CdIn3Ge3SbO14 (R-3m)
functional: HSEsol
average volume per atom: 10.7 A^3/atom

orthorhombic palladium disulfide
functional: r²SCAN
modulus of rigidity (G): 24 GPa
Young's modulus E: 59 GPa